Simulation summary

According to PBEsol + Boltzmann transport, bcc W(110) with one adsorbed W atom per cell (simulation cell covering 114 Å² of surface) (remark: the same calculation in r2SCAN missed its lab check) has a 1 − p, with p the Fuchs specularity parameter (0 for specular reflection) of 0.371, a surface-scattering contribution to the resistivity–thickness product per surface, thick-film limit, averaged over current directions of 4.98 μΩ cm nm, a thickness-normalized surface resistivity contribution, Δρ·t per surface, thick film, [001] current direction of 5.97 μΩ cm nm, a thickness-normalized surface resistivity contribution, Δρ·t per surface, thick film, [1-10] current direction of 3.99 μΩ cm nm, an effective diffuse-scattering area per defect of 35.4 Å² and a Δ(ρt)/nd with nd in nm⁻² (clean surface as reference) of 4.75 μΩ cm nm.
At the PBEsol+SOC + Boltzmann transport level, pristine, atomically flat Ir(111) surface of fcc Ir (simulation cell covering 102 Å² of surface) (remark: the same calculation in r2SCAN missed its lab check) shows a 1 − p, with p the Fuchs specularity parameter (0 for specular reflection) of 0.495, a resistivity size-effect coefficient per surface, Δρ × t, thick-film limit of 3.08 μΩ cm nm, an unrelaxed 1 − p, with p the Fuchs specularity parameter (0 for specular reflection) of 0.497 and a surface-scattering contribution to the resistivity–thickness product per surface, thick-film limit, for fully diffuse scattering (p = 0) of 6.23 μΩ cm nm.